Computed values

Task: estimate the HSE06 result for Ca substituting for Ba in Ba2Au4Sn3Sb in C222 (1 in 6).
Answer: DOS within ~0.4 eV of E_F 0.372 states/eV per atom

Task: estimate the r2SCAN-L result for S substituting for C (next to 1 Cr and 5 Mo) in Mo5CrC6 in Imm2 (1 in 12).
Answer: DOS within ~0.4 eV of E_F 0.263 states/eV per atom

Q: What does PBEsol+DMFT give for Fe5B2Si in Fmmm, no. 69?
A: The largest lasting magnetic moment of any d shell in the paramagnetic regime is 0.869 μ_B and the largest equal-time local magnetic moment of any d shell is 1.906 μ_B.

Q: What does PBEsol give for Co7Mn in P4/mmm, no. 123?
A: The DOS within ~0.4 eV of E_F is 1.494 states/eV per atom, the spin polarization P close to the Fermi level is -12.22 % and the maximum local spin moment is 1.703 μ_B.

Q: What does HSE06 give for the point defect Ga_Si in wurtz-stannite FeCu2SiS4 (1 out of 4)?
A: The calculated widest band gap in the vicinity of the Fermi level is 1.825 eV, the calculated highest occupied to lowest unoccupied eigenvalue gap is 0.000 eV, the total magnetization of the cell is 15 μ_B and the maximum local spin moment is 3.495 μ_B.

Q: What does r²SCAN give for a neutral Si vacancy (site 8 of 8) in Si2CGe in Pm (32-atom cell)?
A: The max. displacement of host atoms is 1.940 Å.

Q: What does HSE06 give for a (100)-oriented GaNi2Pt surface in I-4m2, no. 119 (3.7 Å slab)?
A: The work function φ is 4.89 eV.

Task: estimate the MACE-MPA-0 (machine-learned potential) result for inverse perovskite Ba3GeO in Pnma, no. 62.
Answer: average volume per atom 32.0 Å³/atom

Task: estimate the HSEsol result for a (110)-oriented InZn2Sc3 surface in P4/mmm, no. 123 (11.7 Å slab) (remark: doubtful: it includes the strain energy of another functional's geometry).
Answer: surface energy per unit area 1.45 J m⁻²

Task: estimate the PET-OMat-S (machine-learned potential) result for a (110)-oriented Nb2Ta4C5 surface in C2/m, no. 12 (13.5 Å slab).
Answer: surface energy per unit area 2.43 J m⁻²

Task: estimate the PBEsol result for a (11-20)-oriented PdNb3S6 surface in R-3, no. 148 (11.6 Å slab).
Answer: DOS within ~0.2 eV of E_F 0.481 states/eV per atom

Task: estimate the r²SCAN result for Ga6NSb2PAs2 in Pm, no. 6 (remark: doubtful: the cell and its end members may not have kept one structure).
Answer: mixing enthalpy with respect to Pm Ga6NP3As2 and Pm Ga6NSb3As2 33.43 meV/atom

Q: What does PBEsol give for Pt14NbHf in Cmmm, no. 65?
A: The average volume per atom is 15.3 Å³/atom.

Task: estimate the r²SCAN result for the (100) surface of BaAu2GaSi in P4/nmm (9.1 Å film).
Answer: calculated E_g 0.00 eV

Q: What does rev-vdW-DF2 give for a (10-11)-oriented tin ditelluride surface in P-3m1, no. 164 (9.3 Å slab)?
A: The surface energy per unit area is 0.49 J m⁻².

Q: What does PBEsol give for a (010)-oriented yttrium disulfide surface in C2/m, no. 12 (8.5 Å slab)?
A: The conduction band minimum below the vacuum level is 3.28 eV.

Task: estimate the r2SCAN+rVV10 result for Bi substituting for Ir in Sc2Ir2O7 in Fd-3m (1 in 8).
Answer: DOS within ~0.4 eV of E_F 0.359 states/eV per atom

Q: What does SOGGA11 give for SnCuPd2 in P4/mmm, no. 123?
A: The DOS within ~0.4 eV of E_F is 0.419 states/eV per atom.

Task: estimate the r2SCAN+rVV10 result for the (101) surface of Fe4Rh5Cu in P4/mmm (5.8 Å film).
Answer: work function φ 4.15 eV

Q: What does r²SCAN give for TaNb2Si6 in C222?
A: The average volume per atom is 14.5 Å³/atom.

Q: What does PBEsol give for a (100)-oriented Na2RbSbO4 surface in I-42m, no. 121 (8.9 Å slab)?
A: The calculated smallest direct gap is 2.496 eV.

Task: estimate the HSE12 result for the neutral point defect C_i in Pb2Ag5O6 in P-31m, no. 162 (calculated in a cell of 26 atoms).
Answer: DOS within ~0.4 eV of E_F 0.069 states/eV per atom

Q: What does r2SCAN+rVV10 give for the neutral point defect Ga_i in GaIn5Se4S2 in P3m1, no. 156 (36-atom supercell, elemental reference states)?
A: The E_f is 1.84 eV.

Task: estimate the LDA result for the neutral point defect V_Ga in Ga2AgLa8 in P-1, no. 2 (33-atom supercell, elemental reference states) (remark: doubtful: it includes the strain energy of another functional's geometry).
Answer: E_f 1.65 eV